Simulation summary

Q: What does r²SCAN give for a (010)-oriented surface of Nb2 Ta1 (Cmmm, No. 65) (6.9 Å thick film)?
A: The theoretical band gap is 0.00 eV.

Task: estimate the r²SCAN+rVV10 result for Nb1 O6 Sn1 Ta1 (Cm, No. 8).
Answer: theoretical band gap 2.51 eV

Q: What does HISS give for a (100)-oriented surface of Mg1 Te3 Zn2 (I-4m2, No. 119) (4.4 Å thick film)?
A: The theoretical band gap is 3.53 eV.

Task: estimate the HSEsol result for BaNi3Ga2 (P-1).
Answer: theoretical band gap 0.00 eV

Q: What does HSE06 give for Ag2FeSnSe4 (Pmn21) (remark: not the ground state)?
A: The theoretical band gap is 0.52 eV.

Q: What does HSE06 give for a (100)-oriented surface of P2 Pd1 Rb2 (Cmcm, No. 63) (13.0 Å thick film)?
A: The theoretical band gap is 0.95 eV.

Task: estimate the r²SCAN+D3(BJ)+SOC result for a (010)-oriented surface of Al1 Cu1 S1 Te1 (Cc, No. 9) (15.9 Å thick film).
Answer: theoretical band gap 1.50 eV

Task: estimate the HSE06 result for the (0001) surface of Co3Si2 (P-3m1) (9.3 Å film).
Answer: theoretical band gap 0.00 eV

Q: What does HSE06 give for a (110)-oriented surface of Rh1 Ru1 Ti1 Zn1 (P4mm, No. 99) (8.6 Å thick film)?
A: The theoretical band gap is 0.00 eV.

Task: estimate the HISS+SOC result for the (11-20) surface of InAl3P2Sb2 (P3m1) (6.3 Å film).
Answer: theoretical band gap 1.44 eV

Q: What does LDA give for Se8 Sn2 Ta1 Zr1 (P2/m, No. 10)?
A: The theoretical band gap is 0.00 eV.

Q: What does PBEsol give for Ni2 Pd2 Zn3 (R-3m, No. 166)?
A: The theoretical band gap is 0.00 eV.

Task: estimate the LDA result for a (11-20)-oriented surface of Ba1 Ca1 Cu2 Si2 (P-3m1, No. 164) (6.1 Å thick film).
Answer: theoretical band gap 0.00 eV

Task: estimate the HSE06 result for Al1 Ge3 Ni2 (C222_1, No. 20).
Answer: theoretical band gap 0.00 eV

Q: What does r²SCAN give for a (110)-oriented surface of Cu1 Ga1 Zr1 (F-43m, No. 216) (10.5 Å thick film)?
A: The theoretical band gap is 0.00 eV.

Task: estimate the HSE06 result for thallium(I) nitrite (TlNO2) (P3_121, No. 152).
Answer: theoretical band gap 2.91 eV

Q: What does HSE06 give for the (100) surface of ZrTa2N (P4/nmm) (9.9 Å film)?
A: The theoretical band gap is 0.00 eV.

In experiments on bulk Na (bcc, Im-3m), the band gap is 0 eV (a metal, no gap).
Q: What does r²SCAN give for a (111)-oriented surface of sodium (Na) (Im-3m, No. 229) (14.5 Å thick film)?
A: The theoretical band gap is 0.00 eV.

Task: estimate the PBEsol result for Cu4 Ge1 Mg2 S5 Se3 Si1 (Cm, No. 8).
Answer: theoretical band gap 0.75 eV

Q: What does rev-vdW-DF2 give for O8 Pb1 Sn5 (P-1, No. 2)?
A: The theoretical band gap is 1.24 eV.

Q: What does HSE06 give for Ru5Ir4 (I4/mmm)?
A: The theoretical band gap is 0.00 eV.

Task: estimate the TASK result for a (001)-oriented surface of P1 Pd1 Sc1 (Pnma, No. 62) (7.4 Å thick film).
Answer: theoretical band gap 0.00 eV

Task: estimate the HSE06 result for As1 Ga1 In4 P4 (I-4m2, No. 119).
Answer: theoretical band gap 1.31 eV

Q: What does HISS give for a thin film exposing the (001) face of Ga1 In5 Mg4 (thickness ≈ 14 Å, indices referred to the ordered cell, Pb substituted for the outermost In)?
A: The theoretical band gap is 0.00 eV.

Q: What does optPBE-vdW give for a (11-20)-oriented surface of As1 Bi1 Na6 (P-6m2, No. 187) (5.2 Å thick film)?
A: The theoretical band gap is 0.23 eV.

Q: What does HSE06 give for Al2 Cu2 Hg4 Se5 Te3 (Pm, No. 6)?
A: The theoretical band gap is 0.74 eV.

Q: What does HSE06 give for MnPt2O6 (P-31m)?
A: The theoretical band gap is 2.30 eV.

Task: estimate the HISS result for a (110)-oriented surface of Ag4 Pt5 (I4/mmm, No. 139) (12.0 Å thick film).
Answer: theoretical band gap 0.00 eV

Task: estimate the HSE06 result for Ga1 Y3 Zn2 (C2/m, No. 12).
Answer: theoretical band gap 0.00 eV

Task: estimate the HSE06 result for the (100) surface of ThRuSi3 (I4mm) (4.2 Å film).
Answer: theoretical band gap 0.00 eV

Q: What does HSEsol give for Sc9Bi3C2N (P-3m1)?
A: The theoretical band gap is 0.00 eV.

Task: estimate the r²SCAN result for the (110) surface of HfIr5Al4 (P4/mmm) (6.3 Å film).
Answer: theoretical band gap 0.00 eV